Calculated properties

HfZrSiGeO8 (I-4m2), +1.2% biaxial strain in the (001) plane by PBE → strain normal to the (001) plane -0.736 %
HfZr₃O₈ (P4̄m2, #115), (001) biaxial strain, ε = -0.75% by PBE → strain normal to the (001) plane 0.328 %
LaYAl2O6 (I-42m), -1.2% biaxial strain in the (001) plane by PBEsol → strain normal to the (001) plane 0.910 %
HfZrSe₄ (I4̄m2, #119), (001) biaxial strain, ε = +0.75% by PBEsol → strain normal to the (001) plane -0.414 %
Ba₂YCu₃O₈ (P4/mmm, #123), (001) biaxial strain, ε = +2% by r²SCAN → strain normal to the (001) plane -1.342 %
iron trigallide (FeGa₃) (P4₂/mnm, #136), (001) biaxial strain, ε = +1.5% by PBE → strain normal to the (001) plane -1.508 %
LiCuBr₂ (P4̄m2, #115), (001) biaxial strain, ε = +1.5% by PBE+D3(BJ) → strain normal to the (001) plane -2.745 %
lanthanum copper oxyselenide (LaCuOSe) (P4/nmm, #129), (001) biaxial strain, ε = -2.4% by PBEsol → strain normal to the (001) plane 2.888 %
FePtNi₃ (I4mm, #107), (001) biaxial strain, ε = -1% by PBE → strain normal to the (001) plane 1.247 %
GeSiO₄ (I4̄, #82), (001) biaxial strain, ε = +1.5% by PBE → strain normal to the (001) plane -1.002 %
antiperovskite ZnCNi₃, (001) biaxial strain, ε = +1% by PBE (remark: doubtful) → strain normal to the (001) plane -0.618 %
Zn2SSe (P-4m2), +2% biaxial strain in the (001) plane by PBE → strain normal to the (001) plane -2.296 %
WMoGeSi₃ (P4mm, #99), (001) biaxial strain, ε = +3.6% by PBE → strain normal to the (001) plane -1.211 %
KCdSb (P4/nmm, #129), (001) biaxial strain, ε = +1% by PBEsol → strain normal to the (001) plane -0.781 %
Ag₂InN₂I (I4̄m2, #119), (001) biaxial strain, ε = +1% by PBEsol → strain normal to the (001) plane -0.980 %
PZT 50/50 (Pb₂ZrTiO₆) (P4mm, #99), (001) biaxial strain, ε = +1.6% by PBEsol → strain normal to the (001) plane -2.168 %
MoGeSi (I4mm, #107), (001) biaxial strain, ε = +0.8% by PBEsol → strain normal to the (001) plane -0.325 %
natisite-type lithium titanium silicate, (001) biaxial strain, ε = +1.5% by PBEsol → strain normal to the (001) plane -2.241 %
Sr₂HfTiO₆ (I4/m, #87), (001) biaxial strain, ε = +2.4% by PBEsol → strain normal to the (001) plane -1.324 %
FeGa2Te4 (P-42m), +2% biaxial strain in the (001) plane by PBEsol (remark: not the ground state) → strain normal to the (001) plane -2.104 %
alpha-tin monoxide, (001) biaxial strain, ε = -1.2% by r²SCAN+D3(BJ) → strain normal to the (001) plane 0.757 %
CaCu₂O₂ (I4₁/amd, #141), (001) biaxial strain, ε = -2% by PBE (remark: doubtful) → strain normal to the (001) plane 1.396 %
ZnSe (P4/nmm), -3% biaxial strain in the (001) plane by PBE+D3(BJ) → strain normal to the (001) plane 4.691 %
barium iron niobate (Ba₂FeNbO₆) (P4/mmm, #123), (001) biaxial strain, ε = +2.4% by PBEsol → strain normal to the (001) plane -2.277 %